First-principles data

1. Zr3Ti3Ge2P (P-62m): r²SCAN+SOC near-Fermi-level density of states (DOS, window half-width ≈ 0.4 eV) 0.430 states/eV per atom
2. HfIrRh2 (P4/mmm), Ag substituting for Rh, sublattice concentration 1/16: DFT-PBEsol near-Fermi-level density of states (DOS, window half-width ≈ 0.4 eV) 0.826 states/eV per atom
3. V4MoCr3 (Pmmm), Fe substituting for Cr (14-fold site), sublattice concentration 1/12: vdW-DF2 near-Fermi-level density of states (DOS, window half-width ≈ 0.4 eV) 0.888 states/eV per atom
4. Sr2Au3Zn4Sn (P-4m2), neutral Zn vacancy (site 2 of 3), calculated in a cell of 30 atoms: optPBE-vdW near-Fermi-level density of states (DOS, window half-width ≈ 0.4 eV) 0.424 states/eV per atom
5. Ti2CuH2 (I4/mmm): DFT-r2SCAN near-Fermi-level density of states (DOS, window half-width ≈ 0.4 eV) 0.652 states/eV per atom
6. Rh3Pt4Pd (C2/m): DFT-PBEsol near-Fermi-level density of states (DOS, window half-width ≈ 0.4 eV) 1.581 states/eV per atom
7. Ag2V3S6Te (P-62m), Cu substituting for Ag, 1 in 6: optB88-vdW near-Fermi-level density of states (DOS, window half-width ≈ 0.4 eV) 0.477 states/eV per atom
8. Ca5In (P4/mmm), neutral Ca vacancy (site 3 of 3), calculated in a cell of 24 atoms: DFT-HSE06 near-Fermi-level density of states (DOS, window half-width ≈ 0.4 eV) 0.753 states/eV per atom
9. Ca2Pd3Ga (R-3m), neutral Pd vacancy, calculated in a cell of 24 atoms: DFT-PBEsol near-Fermi-level density of states (DOS, window half-width ≈ 0.4 eV) 0.413 states/eV per atom
10. Pa3P4 (I-43d), As substituting for P, 1 in 16: DFT-r2SCAN near-Fermi-level density of states (DOS, window half-width ≈ 0.4 eV) 1.347 states/eV per atom
11. WPO4F (C2/c), neutral O vacancy (site 1 of 2), 28-atom cell: r²SCAN+rVV10 near-Fermi-level density of states (DOS, window half-width ≈ 0.4 eV) 0.443 states/eV per atom
12. Ni7Li3Cu2 (Pmm2): WC near-Fermi-level density of states (DOS, window half-width ≈ 0.4 eV) 1.014 states/eV per atom, near-E_F spin polarization -36.36 %, maximum local spin moment 0.442 μ_B